Computed values

Formula  Space group  System  Method  Result
Ti2Co5NiAl4  I4/mmm  +0.5% uniaxial strain along [001]  OFR2  density of states within about 0.4 eV of the Fermi level 0.694 states/eV per atom
B3 zinc oxide  -  -  DFT-r2SCAN  median energy of the optical transitions 7.955 eV
AsITe  P3m1, trigonal  -  vdW-DF  formation energy -0.30 eV/atom
SeBr3  Cm  at 2 GPa  HSE06+D3  longest distance from Br to its first shell of neighbours 2.698 Å; change in volume -16.21 %